| Compound | Space group | Case | Theory | Isotropic part of the nitrogen-14 hyperfine tensor [MHz] | ¹⁴N anisotropic hyperfine constant b (A∥ = a + 2b) [MHz] | ¹⁴N nuclear quadrupole coupling constant [MHz] | EFG asymmetry parameter η | Voronoi spin population of the atom [electrons] | p-projected spin magnetization within the atom's PAW sphere [electrons] |
|---|---|---|---|---|---|---|---|---|---|
| wurtzite AlN | P63mc | W on Al's site, charge +1, spin 1, about C3v symmetry, nucleus: N with 4 Al at 1.91 to 1.99 Å and 1 W at 2.72 Å, 2.72 Å from the atom with the most spin | hybrid DFT (HSE06) | -0.42 | -0.10 | 0.99 | 0.00 | 0.009 | -0.003 |